the RPA on formation and cohesion (on r2SCAN's orbitals) run on LaHg₂ (space group P6/mmm) finished: RPA formation energy = -0.54 eV atom⁻¹
r2SCAN meta-GGA run on TiTc(210) (space group Pm3̄m) finished: surface formation energy = 2.82 J/m2
r2SCAN meta-GGA run on zinc orthosilicate (Zn₂SiO₄) (space group Pnma) finished: formation energy per atom = -2.20 eV atom⁻¹; vs measured: Zn2SiO4 (R-3): formation enthalpy = -1643.1 kJ/mol (298 K)
r2SCAN+rVV10 run on ZnSbCl₇ (space group R3m) finished: net magnetization = 0.00 μB per atom
r2SCAN meta-GGA run on K₆MgSi₈ (space group Pa3̄) finished: V/N = 33.7 Å3/atom
r2SCAN meta-GGA run on YMgIr₂CuZn (space group Cm) finished: ρ = 10.59 g/cm^3, signed distance to the hull of all other phases (positive above) = 7 meV atom⁻¹, E_coh per atom = 4.78 eV atom⁻¹, total density of states (TDOS) at EF = 0.43 per eV per atom
r2SCAN meta-GGA run on ThCr2Si2-type BaPd2As2 (space group I4/mmm) finished: formation energy per atom = -0.83 eV atom⁻¹
r2SCAN+U run on pseudobrookite iron(III) titanate finished: net magnetization = 0.00 μB per atom
HSE06 hybrid DFT run on CaBe₃O₄ (space group Ama2) finished: HSE06 Young's modulus = 176 GPa, shear modulus (HSE06) = 68 GPa, bulk modulus K at the HSE06 level = 139 GPa, specific modulus = 61.9 GPa cm³/g
r2SCAN+rVV10 run on Mn2CrSbS6 (space group Cm) finished: maximum local magnetic moment = 3.92 Bohr magnetons, magnetisation μ0M = 0.65 T, magnitude of the spin polarisation of the Fermi-level density of states = 100 %, energy advantage of parallel spin alignment over the best alternative arrangement = 22 meV per magnetic atom
r2SCAN+U run on NiPtGeO₅ (space group Pc) (remark: the magnetic order is undecided) finished: net magnetization = 0.00 μB per atom
r2SCAN meta-GGA run on Fe₇Si (space group Pm3̄) finished: maximum local magnetic moment = 2.88 Bohr magnetons, magnetisation μ0M = 2.21 T, magnitude of the spin polarisation of the Fermi-level density of states = 39 %, energy advantage of parallel spin alignment over the best alternative arrangement = 125 meV per magnetic atom
r2SCAN meta-GGA run on K2ZnSi (space group Cmcm) finished: B0 = 19 GPa
r2SCAN+U run on CaAgCoF6 (space group Pca21) finished: net magnetization = 0.00 μB per atom
HSE06 hybrid DFT run on BeInAlSiN₄ (space group Pc) finished: V/N = 10.3 Å3/atom
r2SCAN meta-GGA run on FeAuSi₂ (space group Cc) finished: theoretical band gap = 0.00 eV
r2SCAN meta-GGA run on LiY₂O₃ (space group Cmmm) finished: formation energy per atom = -3.07 eV atom⁻¹
r2SCAN meta-GGA run on η-Nb₃Fe₃N finished: B0 = 217 GPa
r2SCAN+U run on InTiO3 (space group P21/c) finished: ρ = 4.99 g/cm^3, signed distance to the hull of all other phases (positive above) = 49 meV atom⁻¹
r2SCAN+rVV10 run on Nb₂SeS₂ (space group C222₁), no spin finished: formation energy per atom = -1.20 eV atom⁻¹
r2SCAN meta-GGA run on Pd₅B (space group P2₁/c) finished: modulus of rigidity (G) = 44 GPa, Young's modulus of elasticity = 121 GPa
HSE06 hybrid DFT run on Cs₂TlMnBr₃Cl₃ (space group I4/mmm) finished: maximum local magnetic moment = 4.39 Bohr magnetons, magnetisation μ0M = 0.00 T, energy advantage of parallel spin alignment over the best alternative arrangement = -19 meV per magnetic atom
r2SCAN+U run on nickel(I) fluoride (NiF) (space group P4₂/mmc) finished: V/N = 12.3 Å3/atom
r2SCAN meta-GGA run on Ba₂Sr₂MnFeTa₂O₁₂ (space group C2/m) finished: B0 = 161 GPa
r2SCAN meta-GGA run on TaOsC (space group P3) finished: modulus of rigidity (G) = 212.5 GPa, Young's modulus of elasticity = 532 GPa
r2SCAN meta-GGA run on Ca₂SnPF₃ (space group Pmmn) finished: V/N = 17.5 Å3/atom
r2SCAN meta-GGA run on Sn₄Ge(103) (space group Imma) finished: surface formation energy = 0.79 J/m2
r2SCAN meta-GGA run on TiTa₃C (space group P4/nmm) finished: V/N = 15.2 Å3/atom
r2SCAN meta-GGA run on ScGaHfO₅ (space group Pnma) finished: net magnetization = 0.00 μB per atom
r2SCAN+DMFT at 600 K, paramagnetic run on MnMoN (space group Pmn21), double counting: following, bands: r2scan, kelvin: 600 finished: DMFT gap in the paramagnetic phase = 0.0 eV, largest PM-state long-lived site magnetic moment along one axis calculated with DMFT = 2.39 Bohr magnetons, max. local √⟨m_z²⟩ (DMFT) = 2.93 Bohr magnetons
r2SCAN+U+rVV10 run on Sn₂VO₅ (space group Pc) finished: V/N = 12.3 Å3/atom
the RPA on formation and cohesion (on r2SCAN's orbitals) run on Sc₄SnO (space group C2/c) finished: RPA cohesive energy = 4.86 eV atom⁻¹